First-principles data

Pt8SiGe3 (P4/mmm); PBE; ρ: 14.92 g/cc; mean distance to the closest neighbouring atom: 2.514 Å; cell length a: 5.657 Å; unit cell dimension c: 6.282 Å; average distance from Si to its 8 nearest neighbors: 2.500 Å; average distance from Ge to its 8 nearest neighbors: 2.558 Å